Al$_{0.25}$Ga$_{0.75}$N coherently grown on (0001)-oriented GaN, N atom (bonded to 1 H at 1.00 Å and 3 Ga at 1.95 Å; bonded to the added H; 6.4 Å into the GaN from the interface at the N face (000-1) of GaN) at interstitial H (charge +1; 5.4 Å into the GaN from the interface at the N face (000-1) of GaN) in a stack; PBEsol ΔSCF on HSE06 geometries (remark: atoms' shifts narrowly missed their lab check; one small model of the interface; the alloy is an ordered stand-in); N 1s XPS chemical shift relative to the average binding energy inside defect-free GaN: 1.09 eV; total N 1s BE shift minus its initial-state part (ref. mean line inside defect-free GaN): 0.38 eV
α-tin monoxide (P4/nmm, #129), N$_\text{O}$-F$_\text{O}$ associate, charge 0, atom: N with 4 Sn at 2.16 to 2.20 Å, 1 F at 2.75 Å and 3 O at 2.78 Å, part of the defect; PBEsol ΔSCF on r2SCAN geometries (remark: such values missed their lab check); N 1s binding energy minus that of nitrogen substituting for oxygen in charge state -1: 0.28 eV
bare GaAs(110) surface, N atom (bonded to 2 C and Sn, and to Ga of the surface) of intact adsorbed Sn(NMe2)4, coverage 0.74 per nm²; HSE06 ΔSCF on r2SCAN+rVV10 geometries (remark: not checked against measurements; partly dissociated, with a bond stretched by over 18%); N 1s core-level shift (CLS) referenced to N with 2 C and one Sn as bonded neighbors in the isolated Sn(NMe2)4 molecule: 0.34 eV
bare Co(0001) surface, N atom (bonded to H and 2 C, and to Co of the surface) of intact adsorbed HNMe2, coverage 1.19 per nm²; RPBE ΔSCF on r2SCAN+rVV10 geometries (remark: not checked against measurements); core-level N 1s binding-energy shift (relative to N bonded to H and 2 C in gaseous HNMe2, after adding the adsorbate-free surface's work function): -0.18 eV
bare β-Ga2O3(010), N atom (bonded to 2 C and Si, and to Ga of the surface; one of 2 alike) of intact adsorbed SiMe2(NMe2)2, coverage 0.73 per nm²; r2SCAN ΔSCF on r2SCAN+rVV10 geometries (remark: not checked against measurements; the surface is metastable, as it has a lower form; at best metastable, as a reacted form is lower); N 1s CLS (ref.: N bonded to 2 C and 1 Si in BDMADMS gas): 2.38 eV; initial-state term of the nitrogen 1s core-level shift (CLS), taking nitrogen bonded to 2 C and Si in an isolated (CH₃)₂Si[N(CH₃)₂]₂ molecule as zero: 3.79 eV; N 1s core-level shift due to final-state relaxation (reference: nitrogen attached to 2 C and one Si in an isolated SiMe2(NMe2)2 molecule): -1.41 eV
β-silicon nitride, Ti$_\text{Si}$-Si$_\text{N}$ associate, charge +1, on the N site with 3 Si at 1.73 Å, atom: N with 2 Si at 1.71 Å and 1 Ti at 1.86 Å, 1.9 Å from the defect; PBEsol ΔSCF on r2SCAN geometries (remark: such values missed their lab check); nitrogen 1s core-electron binding energy minus its value at the same site in the defect-free lattice: -0.09 eV; N 1s BE shift referenced to the mean over N sites in the pristine host: 0.00 eV
HfO$_2$($\bar{1}$11) (monoclinic, hydroxylated, 2.3 terminal OH nm⁻² + 2.3 bridging OH nm⁻²), N atom (bonded to 2 C and Mo, and to Hf of the surface; one of 2 alike) of intact adsorbed Mo(NtBu)2(NMe2)2, coverage 0.57 per nm²; PBEsol ΔSCF on r2SCAN+rVV10 geometries (remark: not checked against measurements); core-level N 1s binding-energy shift relative to N bonded to 2 C and Mo in gaseous Mo(NtBu)2(NMe2)2: -0.27 eV
BN (boron nitride) (F$\bar{4}$3m, #216), C$_\text{B}$-C$_\text{B}$ associate, charge 0, atom: N with 2 C at 1.47 Å and 2 B at 1.59 Å, 1.5 Å from the defect; HSE06 ΔSCF on r2SCAN geometries (remark: such values missed their lab check); N 1s BE shift vs. pristine crystal: 1.81 eV
hydroxylated m-ZrO$_2$($\bar{1}$11) slab with 4.5 bridge-bonded OH per nm² of surface, N atom (in C4H13HfN2O; bonded to 2 C and Hf) of the adsorbed product of the step O-Hf(NMe2)3* + H2O → O-Hf(NMe2)2(OH)* + HNMe2 (earlier: Hf(NMe2)4 binds at O-H and loses NMe2 as HNMe2), coverage 0.75 per nm²; PBEsol ΔSCF on r2SCAN+rVV10 geometries (remark: not checked against measurements; the product may have lower forms); N 1s CLS vs. the N site with one Hf and 2 C as bonded neighbours in gas-phase TDMAHf: -0.57 eV
Ru(0001) with 1 ML of H in fcc sites, N atom (in C12H33HfN4, which has no bond to the surface; bonded to 2 C and Hf; one of 3 alike) of reacted Hf(NEtMe)4 (turned into C12H33HfN4 (with H from the slab, with no bond to the surface)), coverage 0.63 per nm²; r2SCAN ΔSCF on r2SCAN+rVV10 geometries (remark: not checked against measurements; other products may be lower; the hole is probably overscreened in this small cell); core-level N 1s binding-energy shift (relative to N bonded to 2 C and Hf in gaseous Hf(NEtMe)4, after adding the adsorbate-free surface's work function): 1.16 eV; final-state (screening) part of the N 1s shift (relative to N bonded to 2 C and Hf in gaseous Hf(NEtMe)4, after adding the adsorbate-free surface's work function): -1.07 eV
bare cubic TaN(100), distorted, N atom (bonded to H, C and Si, and to Ta of the surface; one of 2 alike) of intact adsorbed SiH2(NHtBu)2, coverage 0.65 per nm²; RPBE ΔSCF on r2SCAN+rVV10 geometries (remark: not checked against measurements; the thin slab distorts; the surface is metastable, as it has a lower form; the slab is probably too thin, so it may be 0.4 eV off; the hole is probably overscreened in this small cell); core-level N 1s binding-energy shift (relative to N bonded to H, C and Si in gaseous SiH2(NHtBu)2, after adding the adsorbate-free surface's work function): -0.46 eV
wurtzite AlN (P63mc), Mg on Al's site next to Y on Al's site, charge -1, atom: N with 2 Al at 1.81 Å, 1 Mg at 2.03 Å and 1 Y at 2.12 Å, 2.0 Å from the defect; r2SCAN ΔSCF (remark: such values missed their lab check); N 1s BE shift vs. pristine crystal: -1.68 eV; initial-state contribution to the N 1s core-level shift relative to the perfect crystal: -1.50 eV; screening contribution to the N 1s binding-energy shift with respect to the pristine crystal: -0.18 eV